First-principles data

clean Cu(111) surface, surface Cu atom (bonded to H and 9 Cu, and to Si of the adsorbate; 0.1 Å above the adsorbate-free surface's top heavy atom; one of 2 alike) beside reacted Si2H6 (split into 2 × SiH3 (on Cu)), at a coverage of 1.14/nm² | r²SCAN+rVV10 (remark: other products may be lower) | d_Cu-H: 1.77 Å | minimum Cu–Cu bond length: 2.48 Å | maximum Cu–Cu bond length: 2.59 Å | Cu–Si bond length to the adsorbate: 2.39 Å
O vacancy in the near-interface region of SiO2 on polar-face 4H-SiC, 2.6 Å into the amorphous SiO2 from interface 1, the Si face (0001) of 4H-SiC against SiO2, site bonded to 2 Si | HSE (remark: one site in one model; a metastable level; the carrier is trapped on other atoms nearby; not converged with the cell's size; this method missed its lab check) | E(+2/+1) − EV in terms of the 4H-SiC valence band edge: 1.13 eV | E_CBM − ε(+2/+1) in 4H-SiC: 2.00 eV | (+2/+1) charge transition level above the VBM of amorphous SiO2: 3.42 eV | CTL (+2/+1) depth below the a-SiO2 CBM: 4.06 eV
perovskite-type BaTiO3, Cm phase under (001) epitaxial strain to match SrMoO3 | GGA-PBEsol (remark: not checked against measurements) | wavenumber of the lowest-lying optic mode at the Brillouin-zone centre (20-atom cell, no LO–TO splitting): 102 1/cm | frequency of the hardest optical Γ mode in the 20-atom cell with no LO-TO correction: 772 1/cm
B2 AuZn (Pm-3m), r²SCAN geometry | PBEsol + Boltzmann transport with a constant mean free path (remark: the same calculation in r2SCAN missed its lab check; the lattice has imaginary phonons at 295 K in one or more functionals) | low-field ordinary Hall constant at 295 K (positive if hole-like): 0.419 ×10⁻¹⁰ m³/C
gas-phase dissociative electron attachment e⁻ + NHEt → C2H5⁻ + NH, parent molecule: ethylaminyl radical | CCSD(T)//ωB97X-D3(BJ) (remark: not checked against measurements) | Eth (thermochemical, 0 K): 3.52 eV
an isolated pair of neutral S and Zn atoms, lowest electronic state found, relative to the separate atoms | scalar-relativistic Hartree-Fock (remark: not checked against measurements) | interaction energy at a separation of 0.5 Å: 934.6 eV | interaction energy at a separation of 0.6 Å: 524.1 eV | interaction energy at a separation of 0.7 Å: 290.1 eV | interaction energy at a separation of 0.8 Å: 168.2 eV | interaction energy at a separation of 0.9 Å: 103.0 eV | interaction energy at a separation of 1 Å: 65.87 eV
amorphous Si2N2O with 1.7 NH2, 3.4 OH and 3.4 NH per nm², reaction O-H* + Ru(EtCp)2 → O-Ru(EtCp)* + EtCpH (Ru(EtCp)2 = bis(ethylcyclopentadienyl)ruthenium), 1.18 nm² cell | rev-vdW-DF2//r²SCAN+rVV10 (remark: r2SCAN+rVV10 missed its lab check on barriers; its edge-sharing tetrahedra may be unusually reactive; one patch of a glass that a learned potential made; the slab has a lower form) | activation energy from the adsorbed state: 2.02 eV | TS energy relative to separated reactants: 1.18 eV
Ge-doped polar orthorhombic ZrO2 (Pca2₁) with Ge on 6.25% of cation sites, (111) film with εxx = εyy = -1% in the film plane, one Zr30Ge2O64 SQS supercell, homogeneous reversal, former spacer layers carrying the polarization afterwards and former polar layers acting as spacers | GGA-PBEsol (remark: the same calculation in r2SCAN+rVV10 missed its lab check; real films switch at far lower fields) | intrinsic coercive field from the maximum slope of the switching path, forward: 5.5 MV/cm | backward-switching intrinsic Ec, from the steepest gradient of the energy–polarization path: 5.5 MV/cm
AlHCl_ads → AlH_ads + Cl_ads on aluminum-terminated theta-phase CuAl2(001) | harmonic transition-state theory on RPBE//rev-vdW-DF2 | log10 of the rate constant of the forward reaction in s⁻¹ at 200 °C: 6.7 | log10 of the rate constant of the forward reaction in s⁻¹ at 300 °C: 7.7 | log10 of the rate constant of the forward reaction in s⁻¹ at 400 °C: 8.4 | log10 of the reverse reaction rate per site in s⁻¹ at unit coverages and 300 °C: 8.5
the gas-phase dissociative ionization e⁻ + GeH(GeH3) → GeH + GeH3⁺ + 2 e⁻ | r²SCAN-D4//ωB97X-D3(BJ) (remark: not checked against measurements) | Eth (thermochemical, 0 K): 10.43 eV
Al/Al(111), single adatom at a B-type step | GGA-PBEsol (remark: the same calculation in r2SCAN+rVV10 missed its lab check on barriers) | hopping activation energy on the upper side of the step, on the terrace: 0.081 eV | step-edge diffusion barrier (hopping along the step's foot): 0.407 eV | E_hop for descent over the step (from the upper edge): 0.166 eV | Ehrlich-Schwoebel (ES) barrier, hopping mechanism, as descent saddle minus terrace saddle: 0.192 eV | step-descent barrier by exchange, from the upper step edge: 0.004 eV | excess energy of the exchange-descent transition state over the terrace-diffusion transition state: 0.030 eV
Mg-doped monoclinic Hf0.5Zr0.5O2 (P21/c) with Mg on 3.12% of cation sites and charge-compensating vacancies on 1.56% of O sites, epitaxial constraint: polar phase (111), biaxial strain +3%, orientation of lowest energy for this phase, 1 SQS, Zr16Hf15MgO63 | r²SCAN+rVV10 (remark: not checked against measurements) | ΔE vs. polar Pca21 film: -45.8 meV per formula unit
wurtzite AlN alloyed with B at 16.7% of cation sites, where B-containing and B-free basal cation planes alternate, no external stress, supercell composition Al40B8N48 | r²SCAN+rVV10 | mean net Bader charge of Al: 2.50 e | mean net Bader charge of B: 2.21 e | mean net Bader charge of N: -2.45 e
CH2 + O → CH + OH reaction with all species adsorbed on Mo(321) | optB88-vdW//rev-vdW-DF2 (remark: the same calculation in rev-vdW-DF2 missed its lab check) | reaction barrier referenced to the separately adsorbed reactants: 1.03 eV
zinc blende BP (F-43m), tantalum replacing boron, net charge +2, off-centre Ta in the optimised geometry | r²SCAN | Ta displacement from the ideal lattice site: 0.86 Å
alpha-Al2O3, manganese replacing aluminum, most favourable atomic arrangement for each defect charge | DD-r²SCAN (remark: not checked against measurements) | V_rel (q = 0): 4.0 Å^3
SiBr2 adsorbed on Si-terminated C54-TiSi2(111) | optB88-vdW//rev-vdW-DF2 (remark: the same calculation in rev-vdW-DF2 missed its lab check; some starts fell apart, so it may be short-lived) | adsorption energy E_ads (negative = bound): -1.99 eV | formation energy taking HBr(g), SiH4(g) and H2(g) as reference states: -2.26 eV
Ir(111) clean surface, reaction Me* → CH2* + H* (ligand's decomposition on a metal; following CH4 → Me* + H), 1.02 nm² surface cell | rev-vdW-DF2//r²SCAN+rVV10 (remark: not checked against measurements) | reaction energy ΔE: 0.05 eV
gaseous FeI2(CO)3, name: tricarbonyldiiodoiron | PBE0-D3(BJ)//ωB97X-D3(BJ) (remark: not checked against measurements; the double hybrid and the other functionals disagree; probably a little low, as the bonds to iodine come out too short) | anion vertical detachment energy: 3.63 eV
gas-phase reaction InH2(NiPr2) → InH3 + iPrN=CMe2 | PBE0-D3(BJ) (remark: not checked against measurements) | reaction enthalpy ΔHr at T = 298 K: 88.8 kJ/mol | ΔS_rxn at 298 K and 1 bar: 169 J/(mol K)
the aqueous cleavage of the Si-O bond of Si(OH)3-OSiH3 (a cluster model of SiO2) by HCl, 3 further explicit waters, etchant at 1 mol/L, its parts already together, associative path | r²SCAN-D4/SMD//B3LYP-D4 (remark: this method missed its lab check) | ΔGRC relative to isolated reactants (T = 25 °C): 10.8 kJ/mol | first transition-state Gibbs energy referenced to infinitely separated reactants (silicon–chlorine bond formation and 2 hydrogen transfers, 25 °C): 83.3 kJ/mol | ΔG of TS2 vs. separated reactants (Si–O cleavage, 25 °C): 94.2 kJ/mol | Gibbs energy ΔG of the post-reactive complex relative to the reactants at infinite separation (25 °C): 56.3 kJ/mol
a-InGaZnO (In:Ga:Zn = 1:3:2), O atom (bonded to 1 In and 2 Ga; 3.93 Å from the defect) at interstitial H (charge +1; as a hydroxyl; nearest metals Zn at 2.4 Å, Zn at 2.5 Å, In at 2.6 Å, Ga at 2.6 Å and In at 2.7 Å) | r²SCAN (remark: not checked against measurements; a learned potential made the glass; without the cell's charged background, about 0.2 eV higher per unit of positive charge; with the core hole its sign may differ) | ΔEB(O 1s, initial state) with respect to the pristine-film O average: 0.26 eV | O 1s BE shift (initial state only, same atom, defective minus pristine): 0.07 eV
single CH4 molecule on a suspended graphene membrane with one hydrogen-passivated pore (six atoms of one ring removed, 6 edge sites, one H per site), at the saddle point for passage through the sheet | r²SCAN+rVV10 (remark: within the noise) | imaginary frequency along the reaction coordinate with the sheet fixed: 77 1/cm
bare (0001)-oriented β-Si3N4 surface, Br atom (bonded to Si of the surface) of reacted HBr (split into Br (on Si) and H (on N)), at a coverage of 0.67/nm² | r²SCAN on r²SCAN+rVV10 geometries (remark: the surface is metastable, as it has a lower form; other products may be lower) | Bader charge on Br in the ground state: -0.69 e | final-state partial charge on Br from Bader analysis, including the charge of the core hole: 0.07 e | extra electrons in the adsorbate's Bader volumes with the core hole relative to the ground state (overestimate of charge transfer): 0.25